Computed values

| formula | symmetry | system | functional | remark | result |
|---|---|---|---|---|---|
| Ta5Mo3 | Pmm2 | substitutional W on the Mo site (WMo) (next to 2 Mo and 6 Ta), 1 in 12 | HSE06 | - | electronic DOS in a window of about ±0.4 eV centered on the Fermi energy 0.735 states/eV per atom |
| AcOH | R-3m | neutral Ac vacancy, 24-atom cell, from the pure elements | r2SCAN | - | E_f 12.6 eV |
| scandium sesquitelluride(010) surface | C2/c | 18.3 Å film | HSE06 | - | VBM depth below vacuum 5.3 eV |
| TaCrAlC(10-10) surface | P63mc | 5.1 Å film | AM05 | doubtful | near-E_F spin polarization 5.62 % |
| Ta7Mo | Pmmm | - | HISS | - | electronic DOS in a window of about ±0.4 eV centered on the Fermi energy 0.871 states/eV per atom |
| V4W3 | I4/mmm | neutral vanadium on the W site (8-fold site), 35-atom cell, V-rich | r2SCAN | - | E_f 0.0 eV |
| Pt2Bi3Te | P-3 | substitutional P on the Te site (PTe), 1 in 6 | PBEsol | - | substitution energy E_sub 0.5 eV |
| AuCuSn3(100) surface | P-1 | 7.7 Å film | HSEsol | - | workfunction 4.2 eV |